Crystal  Symmetry  Case  Functional  Remark  Result
chalcopyrite BeGeN₂  -  -  PET-OMat-S (machine-learned potential)  -  Voigt–Reuss–Hill shear modulus 138.5 GPa; VRH-averaged elastic modulus E 334.4 GPa; elastic tensor component C11 306.4 GPa; elastic tensor component C12 130.8 GPa; elastic tensor component C13 127.0 GPa; elastic tensor component C33 328.6 GPa
tetragonal ordered Cd₀.₅Hg₀.₅S  No. 122  +0.5% biaxial strain in the (100) plane  HSE06 hybrid DFT  without LO-TO splitting  highest-frequency Γ mode without LO–TO splitting 283 cm⁻¹